Within HSE06, interstitial hydrogen next to an oxygen-site vacancy in monoclinic HfO2 in P2_1/c, monoclinic (3-fold Hf-coordinated O site, mean distance 2.08 Å, total magnetic moment 1 μB for q = 0 and 0 μB for q = -1, metastable configuration for q = -1) (remark: one charge is never the lowest (negative U); such energies were too low in their lab check) is found to have a vertical optical transition energy for electron ionization at q = -1 of 2.20 eV. Within r2SCAN, a Ga atom (bonded to 4 O at 1.82 to 1.86 Å) in amorphous In-Ga-O with In:Ga = 1:5 (undefected host, quenched structure no. 5) (remark: such values missed their lab check; a learned potential made the glass) is found to have a nuclear quadrupole coupling constant C_Q of ⁷¹Ga of -17.6 MHz and a quadrupolar asymmetry parameter η_Q of 0.42. A C atom (in a molecule with no bond to the surface; bonded to 3 H and N; one of 2 alike) of intact adsorbed 1,3-dimethylimidazol-2-ylidene on (101) surface of α-cristobalite SiO2 bearing 2.4 trimethylsiloxy and 2.4 OH groups per square nanometer (coverage 0.61 × 10¹⁴ cm⁻²) was studied in r²SCAN+rVV10 (remark: one of several forms of this termination), where its C–H bond length equals 1.09 Å, its C–N bond length equals 1.45 Å and its vertical offset Δz from the highest non-H atom of the pre-adsorption surface equals -1.2 Å. An O atom (bonded to 3 In; 3.32 Å from the defect) at an O vacancy (charge 0; the missing O was bonded to 4 In; nearest metals In at 1.4 Å, In at 2.0 Å, In at 2.4 Å, In at 2.5 Å and Zn at 3.3 Å) in amorphous In-Zn-O with In:Zn = 1:1 was studied in HSE06 on r²SCAN geometries (remark: such values missed their lab check; a learned potential made the glass), where its C_Q (e²qQ/h) of ¹⁷O equals 6.48 MHz. An aluminum-site vacancy next to a fluorine atom occupying an oxygen lattice site in rhombohedral AlLaO3 in R-3c, rhombohedral (most stable geometry for each charge state) was studied in DD-r²SCAN (remark: rough, as the host's stress is far from linear; not checked against measurements), where its relaxation volume in charge state -2 with the Fermi level at the valence band maximum equals 6.7 Å^3, its V_rel (q = -2, E_F = CBM) equals 9.3 Å^3, its sensitivity of the defect formation energy to biaxial tensile strain in the (001) plane, charge state -2, electron chemical potential at the VBM equals -136 meV/%, its lowest slope of formation energy vs. tensile strain among defect orientations, uniaxial stress along [100], charge -2, Fermi level at the valence band maximum equals -50 meV/% and its maximum strain derivative of the defect formation energy over orientations, uniaxial tension along [100], charge state -2, Fermi level at the VBM equals -18 meV/%. gaseous MoBr2(CO)2 (name: dibromodicarbonylmolybdenum) was studied in binary-encounter-Bethe (BEB) theory on G0W0 levels//ωB97X-D3(BJ) (remark: not checked against measurements), where its total electron impact ionisation cross-section at 70 eV equals 19.7 Å², its total electron impact ionisation cross-section at 100 eV equals 19.0 Å², its total electron impact ionisation cross-section at 200 eV equals 15.0 Å², its total electron impact ionisation cross-section at 500 eV equals 8.83 Å² and its total electron impact ionisation cross-section at 1000 eV equals 5.36 Å². The reaction H* + H* → H2(g) (recombinative desorption) at two top atoms that face each other across a trough (Ga-H and N-H) on otherwise clean GaN(10-10) surface (1.32 nm² slab cell) was studied in RPBE//r²SCAN+rVV10 (remark: r2SCAN+rVV10 missed its lab check on barriers), where its E_a equals 1.35 eV, its reverse activation energy from the adsorbed products equals 0.19 eV and its E_a,overall incl. desorption (largest energy increase from any state to a later one) equals 1.35 eV. The reaction PH2C(CH3)3(g) → PHC(CH3)3* + H* (dissociative adsorption) at the two atoms of one dimer (bare As and bare As) on clean GaAs(001)-β2(2×4) (the dimer is a top one, 2.55 nm² cell) was studied in HSE06-D3(BJ)//r²SCAN+rVV10 (remark: r2SCAN+rVV10 missed its lab check on barriers; the adsorbed state is at another site), where its ΔE‡ (from the adsorbed state) equals 1.84 eV. Within HSE06-D3(BJ)//r²SCAN+rVV10, the etch step (*C)3Si• + CHF3(g) → (*C)3SiF + CHF2(g) (the dangling bond taking F from CHF3) on H-covered 4H-SiC(0001) with one adatom bound to each topmost Si (periodic slab with a lateral area of 0.98 nm²) (remark: on the hexagonally stacked one of this polytype's two terraces) is found to have a calculated electronic band gap of the thin slab prior to the step, with surface states included of 2.21 eV, a highest occupied level of the slab relative to the vacuum level before reaction of -5.63 eV, a lowest unoccupied orbital energy of the initial slab on the absolute vacuum scale of -3.42 eV, a calculated E_g of the thin slab at the TS, surface states included of 0.99 eV, a calculated thin-slab band gap including surface states after the reaction step and removal of any gaseous product of 3.42 eV and a highest occupied energy level of the slab relative to vacuum after the reaction step and removal of any gaseous product of -6.71 eV. The band of the Si-H stretch of SiH bonded to three Si (5 modes per cell) at the reacting site before the step Si-H* + Ir(acac)3 → Si-Ir(acac)2* + Hacac on 2×1-reconstructed (100) face of silicon with one hydrogen atom chemisorbed on every dimer atom (lateral cell size 1.2 nm²) was studied in r²SCAN+rVV10, where its lowest harmonic normal-mode frequency within the band equals 2151 1/cm, its highest harmonic frequency in the band equals 2162 1/cm, its harmonic wavenumber for polarization perpendicular to the surface equals 2162 1/cm and its band position (harmonic, electric vector parallel to the surface) equals 2153 1/cm. Within r²SCAN+rVV10, amorphous Ta2O5 with OH (rearranged, 3.1 HCl adsorbed per nm²) (lateral cell area of 1.27 nm²) (remark: from a provisional projection; one patch of a glass that a learned potential made; the starting surface has a lower form) is found to have an ICOHP_avg,before of retained O–Ta back bonds for surface O that ends up bonded to 1 added H of -6.59 eV and a post-modification mean ICOHP of surviving back bonds to Ta at surface O bonded to 1 added H of -4.25 eV. Ag solute in HfB2 in P6/mmm, hexagonal (chemical potentials bounded by the elemental phases or spontaneous vacancy formation, competing compounds not considered) was studied in r2SCAN (remark: this method missed its lab check; may not be converged with the cell's size; this route is in doubt), where its equilibrium activation energy Q for diffusion via Hf vacancies in the Hf-rich limit, measured from its lowest-energy site equals 11.41 eV and its equilibrium activation energy Q for diffusion via Hf vacancies in the B-rich limit, measured from its lowest-energy site equals 6.55 eV.